Calculated properties

compound  space group  case  method  remark  ΔH_f [eV/atom]
orthorhombic Mg3RuC4  No. 71  -  DFT-PBEsol  -  0.22
monoclinic HfSnS2Te2  No. 6  nanosheet, 1 monolayer  PET-OMat-S (machine-learned potential)  doubtful: it includes the strain energy of another functional's geometry  -0.69
hexagonal Ag3Cd  No. 194  -  DFT (r2SCAN)  doubtful: it includes the strain energy of another functional's geometry  -0.03
monoclinic Ba2BiTaO6  -  -  AM05  doubtful: it includes the strain energy of another functional's geometry  -2.64
ilmenite-type AgBiO3  -  -  DFT (r2SCAN)  -  -0.66
In5GaTe3Se3  Cm  -  DFT (r2SCAN)  doubtful: it includes the strain energy of another functional's geometry  -0.56
rhombohedral AlInB2O6  No. 148  -  MACE-MPA-0 (machine-learned potential)  -  -2.55
orthorhombic CoCrS2Br2  No. 25  -  DFT (r2SCAN)  doubtful: it includes the strain energy of another functional's geometry  -0.82
rhombohedral AlGaO3  No. 161  -  PBEsol+D3(BJ)  doubtful: it includes the strain energy of another functional's geometry  -2.58
monoclinic KYAl8  No. 12  -  DFT (LDA)  -  -0.12
monoclinic La2TaSbO8  No. 8  -  SevenNet-0 (machine-learned potential)  -  -2.85
monoclinic TaNbW2As8  No. 8  -  DFT (LDA)  doubtful: it includes the strain energy of another functional's geometry  -0.34
hexagonal La2AgCuSi2  No. 187  -  MACE-MPA-0 (machine-learned potential)  -  -0.56
monoclinic Ti5NbC3N3  No. 8  -  PET-OMat-S (machine-learned potential)  -  -1.26
monoclinic ZrTiSe4  No. 10  -  DFT (r2SCAN)  doubtful: it includes the strain energy of another functional's geometry  -1.39
Li3Sc2AlAs3I3  P31m  -  PET-OMat-S (machine-learned potential)  -  -0.92
monoclinic SnSi2O6  No. 5  -  DFT (r2SCAN)  -  -2.49
monoclinic Bi2Sb2Se3Te3  No. 6  nanosheet, 1 monolayer  PBE+D3(BJ)  -  -0.15
KRb2Au3Sb2  R-3m  -  DFT (LDA)  -  -0.38
LiAgBiNbO6  R3  -  DFT (r2SCAN)  doubtful: it includes the strain energy of another functional's geometry  -1.63
orthorhombic Pb2HfZrS6  No. 26  -  PET-OMAD-S+D3(BJ) (machine-learned potential)  -  -1.29
monoclinic Pb3Sn2Se5  No. 12  -  DFT (LDA)  doubtful: it includes the strain energy of another functional's geometry  -0.46
Fe4Ni  C2/m  -  DFT-PBEsol  -  0.03
monoclinic KCu3S2  No. 12  -  BLYP  doubtful: it includes the strain energy of another functional's geometry  -0.46